DFT results

Compound, Symmetry, Theory, Result
TaCr3Ga2C2, P3m1, r²SCAN, imaginary part of the interband dielectric function at 3 eV 15; imaginary part of the interband dielectric function at 5 eV 14
Ca5Y3Se8, "R-3m, No. 166", r²SCAN+rVV10, imaginary part of the interband dielectric function at 0.5 eV 9.3; imaginary part of the interband dielectric function at 0.75 eV 2.4; imaginary part of the interband dielectric function at 1 eV 2.5; imaginary part of the interband dielectric function at 1.25 eV 1.8; imaginary part of the interband dielectric function at 1.5 eV 1.2; imaginary part of the interband dielectric function at 2 eV 0.79
ZrNiIr, "P63/mmc, No. 194", r²SCAN, imaginary part of the interband dielectric function at 3 eV 18; imaginary part of the interband dielectric function at 5 eV 12
BaPd2Ge2, "Cmcm, No. 63", r²SCAN, imaginary part of the interband dielectric function at 0.5 eV 20; imaginary part of the interband dielectric function at 0.75 eV 17; imaginary part of the interband dielectric function at 1 eV 18; imaginary part of the interband dielectric function at 1.25 eV 18; imaginary part of the interband dielectric function at 1.5 eV 22; imaginary part of the interband dielectric function at 2 eV 14
Sr2BiF2, "I4/mmm, No. 139", r²SCAN, imaginary part of the interband dielectric function at 0.5 eV 0.55; imaginary part of the interband dielectric function at 0.75 eV 0.15; imaginary part of the interband dielectric function at 1 eV 0.06; imaginary part of the interband dielectric function at 1.25 eV 0.02; imaginary part of the interband dielectric function at 1.5 eV 0.01; imaginary part of the interband dielectric function at 2 eV 0.03
Mg5Zn, "P4/mmm, No. 123", r²SCAN, imaginary part of the interband dielectric function at 3 eV 2.6; imaginary part of the interband dielectric function at 5 eV 0.62
PdPt2Zn3, "P4/mmm, No. 123", r²SCAN, imaginary part of the interband dielectric function at 3 eV 9.6; imaginary part of the interband dielectric function at 5 eV 6.7
Ca5Mg2Ni2, Cmce, r²SCAN, imaginary part of the interband dielectric function at 0.5 eV 100; imaginary part of the interband dielectric function at 0.75 eV 55; imaginary part of the interband dielectric function at 1 eV 28; imaginary part of the interband dielectric function at 1.25 eV 19; imaginary part of the interband dielectric function at 1.5 eV 14; imaginary part of the interband dielectric function at 2 eV 9.7
Ti3Ta2B6, "Cmmm, No. 65", r²SCAN, imaginary part of the interband dielectric function at 3 eV 17; imaginary part of the interband dielectric function at 5 eV 11
Y4PdGe3, Pmm2, r²SCAN, imaginary part of the interband dielectric function at 3 eV 12; imaginary part of the interband dielectric function at 5 eV 8.5
BaNi4Ga6, P-6m2, r²SCAN, imaginary part of the interband dielectric function at 0.5 eV 81; imaginary part of the interband dielectric function at 0.75 eV 73; imaginary part of the interband dielectric function at 1 eV 45; imaginary part of the interband dielectric function at 1.25 eV 33; imaginary part of the interband dielectric function at 1.5 eV 27; imaginary part of the interband dielectric function at 2 eV 16
ordered In0.75Ga0.25, "P4/mmm, No. 123", r²SCAN, imaginary part of the interband dielectric function at 3 eV 4.7; imaginary part of the interband dielectric function at 5 eV 1.0
Zr6CuP2, "P-62m, No. 189", r²SCAN, imaginary part of the interband dielectric function at 3 eV 13; imaginary part of the interband dielectric function at 5 eV 11
LaRhIrGe2, I-4m2, r²SCAN, imaginary part of the interband dielectric function at 0.5 eV 29; imaginary part of the interband dielectric function at 0.75 eV 26; imaginary part of the interband dielectric function at 1 eV 25; imaginary part of the interband dielectric function at 1.25 eV 20; imaginary part of the interband dielectric function at 1.5 eV 16; imaginary part of the interband dielectric function at 2 eV 16
SrCoB, "P4/nmm, No. 129", r²SCAN+rVV10, imaginary part of the interband dielectric function at 0.5 eV 38; imaginary part of the interband dielectric function at 0.75 eV 22; imaginary part of the interband dielectric function at 1 eV 29; imaginary part of the interband dielectric function at 1.25 eV 16; imaginary part of the interband dielectric function at 1.5 eV 9.2; imaginary part of the interband dielectric function at 2 eV 8.3
Sc5Au4Sn, P4/mmm, r²SCAN, imaginary part of the interband dielectric function at 0.5 eV 85; imaginary part of the interband dielectric function at 0.75 eV 35; imaginary part of the interband dielectric function at 1 eV 22; imaginary part of the interband dielectric function at 1.25 eV 18; imaginary part of the interband dielectric function at 1.5 eV 15; imaginary part of the interband dielectric function at 2 eV 11
Sc2Pd2Al3, "C2/m, No. 12", r²SCAN, imaginary part of the interband dielectric function at 3 eV 9.0; imaginary part of the interband dielectric function at 5 eV 9.3
Ti3Au4In, "P4/mmm, No. 123", r²SCAN, imaginary part of the interband dielectric function at 3 eV 12; imaginary part of the interband dielectric function at 5 eV 13
La2RuPt3Al4, "P-4m2, No. 115", r²SCAN, imaginary part of the interband dielectric function at 3 eV 8.4; imaginary part of the interband dielectric function at 5 eV 6.5
Sc4ZrIn5, "P4/mmm, No. 123", r²SCAN, imaginary part of the interband dielectric function at 0.5 eV 47; imaginary part of the interband dielectric function at 0.75 eV 29; imaginary part of the interband dielectric function at 1 eV 24; imaginary part of the interband dielectric function at 1.25 eV 16; imaginary part of the interband dielectric function at 1.5 eV 15; imaginary part of the interband dielectric function at 2 eV 17
Sc4BiPTe2, "P2/m, No. 10", r²SCAN, imaginary part of the interband dielectric function at 0.5 eV 8.1; imaginary part of the interband dielectric function at 0.75 eV 5.1; imaginary part of the interband dielectric function at 1 eV 8.2; imaginary part of the interband dielectric function at 1.25 eV 12; imaginary part of the interband dielectric function at 1.5 eV 11; imaginary part of the interband dielectric function at 2 eV 9.6
Y4GaSe3, "Cmmm, No. 65", r²SCAN, imaginary part of the interband dielectric function at 0.5 eV 12; imaginary part of the interband dielectric function at 0.75 eV 14; imaginary part of the interband dielectric function at 1 eV 15; imaginary part of the interband dielectric function at 1.25 eV 14; imaginary part of the interband dielectric function at 1.5 eV 11; imaginary part of the interband dielectric function at 2 eV 7.9
MgRh2CuB, "P4/mmm, No. 123", r²SCAN, imaginary part of the interband dielectric function at 0.5 eV 49; imaginary part of the interband dielectric function at 0.75 eV 55; imaginary part of the interband dielectric function at 1 eV 45; imaginary part of the interband dielectric function at 1.25 eV 35; imaginary part of the interband dielectric function at 1.5 eV 26; imaginary part of the interband dielectric function at 2 eV 16
Nb6WAl, "Amm2, No. 38", r²SCAN, imaginary part of the interband dielectric function at 3 eV 17; imaginary part of the interband dielectric function at 5 eV 14